## film of K₃AuO(110) on CdZnTe₂(112) [zincblende (110)]
r²SCAN+rVV10 results
work of interfacial separation: 0.22 J/m^2
shortest nearest-neighbour distance across the interface: 3.39 Å
interface dipole Δ: -1.81 eV

## Ir(111)/1L WSi₂N₄ junction
r²SCAN+rVV10 with HSE06 band edges results
remark: this method failed a lab check: a barrier's change between two contacts, against spectra
electron Schottky barrier: 1.805 eV
hole Schottky barrier: 0.889 eV

## film of SrTiO₃(100) on SrZnF₄(001)
r²SCAN+rVV10 results
work of interfacial separation: 1.35 J/m^2
shortest nearest-neighbour distance across the interface: 2.05 Å
interface dipole Δ: -0.30 eV

## Nb₅Te₄/3C-SiC(110) Schottky contact
r²SCAN with HSE06 band edges results
remark: this method failed its lab check
electron Schottky barrier: 0.55 eV
hole Schottky barrier: 1.68 eV

## Ir3Lu on amorphous HfO2
r2SCAN results
remark: a learned potential made the glass
work function of the metal surface exposed by separating the interface: 3.367 eV
work of separation W_sep without relaxation: 3.387 J/m^2

## film of monoclinic HfZrO₄(001) on Cu(100)
r²SCAN+rVV10 results
remark: carriers leaked into the film; this method missed its lab check
out-of-plane high-frequency dielectric constant of the film: 4.79

## Er3Si5 on Si(001), with segregated In
r²SCAN with HSE06 band edges results
remark: this method failed its lab check; 4f levels left out
electron Schottky barrier: 0.19 eV
hole Schottky barrier: 0.93 eV

## Ti₃Au/Cd₂SeTe(110) Schottky contact
r2SCAN results
specific interfacial energy: 0.42 J/m^2

## junction between SrSnO₃ and Sr₀.₅Ba₀.₅HfO₃ grown on SrSnO₃(001)
a dielectric-dependent hybrid+SOC results
valence band step from Sr0.5Ba0.5HfO3 to SrSnO3: -0.241 eV
calculated energy gap of SrSnO₃: 4.281 eV
calculated energy gap of Sr0.5Ba0.5HfO3: 5.987 eV

## amorphous Al₂O₃ with a largely disordered Hf₃Ru metal gate, with 7 O/nm² at the interface
r2SCAN results
remark: a learned potential made the glass; this method failed its lab check
effective work function (EWF): 3.604 eV

## ZrS₂(0001) covered by GdSb(100)
r²SCAN+rVV10 with HSE06 band edges results
remark: this method failed a lab check: a barrier's change between two metals on one substrate; 4f levels left out
electron Schottky barrier: 0.22 eV
hole Schottky barrier: 1.45 eV

## TiAl2 on ZnTe(110)
r²SCAN with HSE06 band edges results
remark: this method failed its lab check
electron Schottky barrier: 1.16 eV
hole Schottky barrier: 0.80 eV